With vdW-DF-cx, we obtain for orthorhombic ruthenium diboride (+1% (100) biaxial strain) a density of states N(E) averaged over approximately EF ± 0.2 eV of 0.208 states/eV per atom, an E(ε) − E(0) of 3.523 meV atom⁻¹ and a ⟨σ∥⟩ (tension positive) of 6.569 GPa.